{"compound": "ScSi2NbO8", "space_group": "I-4, no. 82", "system": "neutral Nb vacancy (V_Nb), 48-atom cell", "method": "hybrid DFT (HSE06)", "theoretical gap between filled and empty levels [eV]": 0.000, "net spin moment of the cell [μB]": 5, "largest spin moment on one atom [μB]": 0.841}
{"compound": "iron trigallide", "space_group": "P4_2/mnm, no. 136", "system": "Cu at the Fe position (Cu_Fe), 1 in 8", "method": "DFT (PBEsol)", "remark": "doubtful: the moment doesn't fit the electron count, so bands are partly filled on this k-mesh", "theoretical gap between filled and empty levels [eV]": 0.000}
{"compound": "scandium aluminum nitride (ScAlN2)", "space_group": "P2/m, no. 10", "system": "neutral N vacancy (V_N) (site 2 of 4), 48-atom cell", "method": "hybrid DFT (HSE06)", "theoretical gap between filled and empty levels [eV]": 0.000}
{"compound": "lead cadmium tin sulfide (Pb6CdSnS8)", "space_group": "P2/m, no. 10", "system": "neutral S vacancy (V_S) (next to 1 Cd and 5 Pb), 32-atom cell", "method": "r2SCAN+SOC", "theoretical gap between filled and empty levels [eV]": 0.000}